Calculated properties

Within r2SCAN+rVV10, the (10-11) surface plane of trigonal Nb2Ti (P-3m1) is found to have a surface energy σ of 2.56 J/m2.

The (151) surface of Fe2Pt3 (Fdd2) was studied in DFT (r2SCAN), where its surface energy σ equals 1.78 J/m2.

Within r2SCAN+rVV10, the (101) surface plane of orthorhombic Cs3SbTe4 (Pnma) (remark: perhaps lowered by a distortion) is found to have a surface energy σ of 0.26 J/m2.

The (311) surface of MgAuZn2 (F-43m) was studied in DFT (r2SCAN), where its surface energy σ equals 0.81 J/m2.

The (01-13) surface plane of trigonal BiLa2NaSSe (P-3m1) was studied in r2SCAN+rVV10, where its surface energy σ equals 0.62 J/m2.

The (301) surface plane of monoclinic BaCSi (P2) was studied in DFT (r2SCAN), where its surface energy σ equals 0.62 J/m2.

Within DFT (r2SCAN), the (210) surface plane of cubic GaPt2 (Fm-3m) is found to have a surface energy σ of 1.49 J/m2.

Within DFT (r2SCAN), the (001) surface plane of tetragonal As3B4CuS2 (I-4m2) is found to have a surface energy σ of 1.04 J/m2.

The (021) surface plane of monoclinic S4SiTl4 (Cc) was studied in DFT (r2SCAN), where its surface energy σ equals 0.15 J/m2.

The (001) surface plane of tetragonal LaO4Sr2Tl (P4/mmm) was studied in DFT (r2SCAN), where its surface energy σ equals 0.15 J/m2.

The (100) surface plane of orthorhombic HfOTi (Cmmm) was studied in DFT (r2SCAN), where its surface energy σ equals 2.05 J/m2.

Within DFT (r2SCAN), the (311) surface of W2MoB6 (Cmcm) is found to have a surface energy σ of 3.33 J/m2.

Within DFT (r2SCAN), the (11-2) surface plane of monoclinic Ge2HfO16ThZr4 (P2) is found to have a surface energy σ of 1.42 J/m2.

The (110) surface plane of tetragonal C3Co2Y2 (P-4m2) was studied in DFT (r2SCAN), where its surface energy σ equals 1.19 J/m2.

Within DFT (r2SCAN), the (20-1) surface plane of monoclinic AgAlSSe (Cc) is found to have a surface energy σ of 0.49 J/m2.

Within r2SCAN+rVV10, the (101) surface plane of orthorhombic HfPbS3 (Pnma) is found to have a surface energy σ of 0.69 J/m2.